DFT results

[RPBE] P segregated at the Σ5 (210)[001] symmetric tilt grain boundary in fcc Cu, 1 solute atom per 0.86 nm² (remark: the same calculation in r2SCAN missed its lab check): segregation energy at the most stable site, relative to a substitutional site in bulk Cu (negative = favorable segregation) = -0.79 eV